Simulation summary

NbTi3Si3Ge (No. 6), neutral niobium vacancy, relative to the pure elements, supercell of 32 atoms / r²SCAN+D3(BJ) (remark: doubtful: the cell, or its vacuum, may be too small for this result) / formation energy 1.18 eV
MgCd5STe5 (No. 156), neutral cadmium antisite on the tellurium site (site 1 of 5), relative to the pure elements, supercell of 36 atoms / BEEF-vdW (remark: doubtful: it includes the strain energy of another functional's geometry) / formation energy 2.76 eV